Within r2SCAN, triclinic PtGaAlO$_{5}$ [P$\bar{1}$] is found to have a cell volume per atom of 10.0 Å³/atom.

Within r²SCAN+U+rVV10, monoclinic YVI$_{5}$ [C2/m] (remark: the magnetic order is undecided) is found to have a maximum on-site magnetic moment of 2.68 Bohr magnetons, a saturation magnetization of 0.13 T and an energy of the lowest non-ferromagnetic order relative to the ferromagnetic state of 0.0 meV per magnetic atom.